First-principles data

CaIn2Pt (space group Cmcm) | r²SCAN (remark: without LO-TO splitting) | ω_max(Γ): 195 cm⁻¹
CaAl9ZrO15(BO3) (space group P63/m) | r²SCAN (remark: without LO-TO splitting) | ω_max(Γ): 1335 cm⁻¹
Ba2ZrO4 (space group Pbam) | r²SCAN (remark: has imaginary modes; without LO-TO splitting) | ω_max(Γ): 612 cm⁻¹
As2O6Pd (space group Pmna) | r²SCAN (remark: without LO-TO splitting) | ω_max(Γ): 900 cm⁻¹
LiO8 (space group R-3m) | r²SCAN (remark: without LO-TO splitting) | ω_max(Γ): 1580 cm⁻¹
F4KPr (space group Pnma) | r²SCAN (remark: without LO-TO splitting) | ω_max(Γ): 420 cm⁻¹
CaO6PtTe (space group P312) | r²SCAN (remark: without LO-TO splitting) | ω_max(Γ): 678 cm⁻¹
Mg2MnNb2O8 (space group C2/c) | r2SCAN+U (remark: without LO-TO splitting) | ω_max(Γ): 847 cm⁻¹
Ba2In2O5 (space group Pmm2) | r²SCAN (remark: without LO-TO splitting) | ω_max(Γ): 677 cm⁻¹
Al2CaS4 (space group Cccm) | r²SCAN (remark: without LO-TO splitting) | ω_max(Γ): 525 cm⁻¹
MgGa2SnO6 (space group R3) | r²SCAN (remark: without LO-TO splitting) | ω_max(Γ): 676 cm⁻¹
Gd2SnS5 (space group Pbam) | r²SCAN (remark: without LO-TO splitting) | ω_max(Γ): 341 cm⁻¹
Ni5SnO4(BO3)2 (space group Pnma) | r2SCAN+U (remark: without LO-TO splitting) | ω_max(Γ): 1342 cm⁻¹
GeIrMgO6 (space group P-31c) | r²SCAN (remark: without LO-TO splitting) | ω_max(Γ): 724 cm⁻¹
S6SnTe2 (space group C2/m) | r2SCAN+rVV10 (remark: has imaginary modes; without LO-TO splitting) | ω_max(Γ): 323 cm⁻¹
BCa2N3Sr (space group P4/mmm) | r²SCAN (remark: without LO-TO splitting) | ω_max(Γ): 1706 cm⁻¹